First-principles data

crystal & symmetry & case & method & remark & result \\
\hline
PbSi5Se8 & C2/m & - & rVV10 & - & volume 22.5 Å³ per atom \\
orthorhombic SnGe₃Se₃Te & Amm2 & ε_biax = +2% in the (100) plane & HSE06 & - & volume 25.8 Å³ per atom \\
monoclinic Pb₂MgCdSn₂Se₆ & C2 & ε_biax = -0.5% in the (010) plane & r²SCAN & - & strain energy Es 0.460 meV/atom; average in-plane stress (tensile positive) -0.508 GPa \\
tetragonal ZrNi₂P₂ & I4/mmm & - & LAK & - & volume 13.2 Å³ per atom \\
RbCuInF6 & P-31c & - & GGA-PBEsol & - & magnetic moment 0.11 μB per atom \\
trigonal Ni₂SnCuIn₂ & P3m1 & - & GGA-PBEsol & - & E_f 0.04 eV/atom \\
cubic Ti₇FeN₂ & Fm3̄m & - & GGA-PBEsol & not the ground state & E_f -0.80 eV/atom \\
rhombohedral WTe₃Se₈ & R3̄m & - & LDA & doubtful: it includes the strain energy of another functional's geometry & E_f -0.04 eV/atom \\
orthorhombic CaIrPd & Imma & - & HSE06 & - & volume 18.3 Å³ per atom \\
trigonal AgAuCu₃In & P3m1 & - & WC & - & DOS near EF (about ±0.2 eV) 0.288 states/eV per atom \\
monoclinic Ca₃Ag₄In₂ & C2/m & under uniaxial strain of -2.4% in the [100] direction & SevenNet-l3i5 (machine-learned potential) & - & volume 24.7 Å³ per atom \\
orthorhombic NaCuZrO₃ & Cmcm & - & r²SCAN & - & E_f -2.35 eV/atom \\
orthorhombic NaIn₂Br₃ & Immm & - & LAK & - & volume 34.7 Å³ per atom \\
orthorhombic RuCu₆Pd₂ & Immm & - & PET-OMat-S (machine-learned potential) & - & min. optical phonon freq. at Γ (imag. as negative) 39.60 cm-1 \\
Hf4Ga2S & C2/m & - & PET-OMat-S (machine-learned potential) & - & E_f -0.73 eV/atom \\
CsInBiH & P3m1 & - & GGA-PBEsol & - & E_f -0.26 eV/atom \\